Simulation summary

| Crystal | Space group | System | Theory | Calculated energy gap [eV] |
|---|---|---|---|---|
| O₂Sc | #12 | (010) surface, 8.4 Å thick film | HSE06 | 4.11 |